DFT results

| Crystal | Space group | System | Method | Remark | Formation energy per atom [eV atom⁻¹] |
|---|---|---|---|---|---|
| MoVS3Se | No. 8 | 2D slab, number of layers: 1 | SevenNet-l3i5 (machine-learned potential) | doubtful: it includes the strain energy of another functional's geometry | -0.83 |
| FeAlGe | No. 131 | - | DFT (r2SCAN) | - | 0.02 |